1. PbSi2C2Sn (space group Imm2): optB88-vdW calculated bandgap energy 0.00 eV
2. cubic ZrO2 (space group Fm-3m): DFT (PBEsol) (remark: doubtful) avg. NN distance r_NN 2.194 angstrom, a-axis lattice constant 5.067 angstrom, mean distance between the zirconium site and the 8 closest atoms 2.194 angstrom [lab value: a = 5.07 Å (fluorite)]
3. RuTaO4 (space group P21/c): DFT-LDA magnetization M 0.00 μB per atom
4. HfNbTi2O8 (space group P422): DFT (PBEsol) ρ 6.793 g/cm^3, avg. NN distance r_NN 1.924 angstrom, a-axis lattice constant 5.002 angstrom, c lattice constant 4.838 angstrom, mean distance between the niobium site and the 8 closest atoms 2.138 angstrom